Computed values

| formula | space group | case | theory | remark | result |
|---|---|---|---|---|---|
| Sn$_{2}$CaAs | P4/mmm, no. 123 | in the CaSn$_{2}$Sb lattice | LAK | - | near-Fermi-level density of states (DOS, window half-width ≈ 0.2 eV) 0.521 states/eV per atom; Fermi-surface average of v$_{F}$ 7.282 10⁵ m/s |
| PbGeSeTe | R3m, no. 160 | - | PBEsol | - | harmonic mean of the directional hole effective masses 0.118 m_e; modulus of rigidity (Hill average) 27.20 GPa; Hill-averaged Young's modulus 67.49 GPa; C11 89.34 GPa; C12 21.76 GPa |
| Zr$_{3}$GeO$_{8}$ | I$\bar{4}$2m, no. 121 | under biaxial strain of +1% in the (110) plane | PBEsol | - | ε(0) 24.9 |
| Sn$_{2}$Pb$_{2}$SeTe$_{3}$ | R3m, no. 160 | under biaxial strain of +0.5% in the (0001) plane | HSE06 | doubtful: the cells may differ in a second way, such as a distortion that only some of them made, so their differences needn't come from the stated change | calculated direct band gap 0.594 eV |